Calculated properties

With RPBE on rescaled rev-vdW-DF2 geometries, we obtain for F_Ti defect at a depth of 4.6 Å in Si/Ti-terminated C54-TiSi2(131) (indexed with a < b < c, F off-site after relaxation) (remark: the same calculation in rev-vdW-DF2 missed its lab check on pure metals; a host atom moved far off its site) a substitutional formation energy E_f (μ_F from gaseous HF minus 1/2 H2, μ_Ti from bulk solid Ti) of 4.41 eV. With BEEF-vdW on rescaled rev-vdW-DF2 geometries, we obtain for the NiSi(010) slab with one Ti atom substituted at the Si site 5.0 Å below its Ni/Si-terminated surface (axis convention b < a < c) (remark: the same calculation in rev-vdW-DF2 missed its lab check on pure metals) a Ti_Si defect formation energy with chemical potentials from solid Ti and solid Si of 0.73 eV.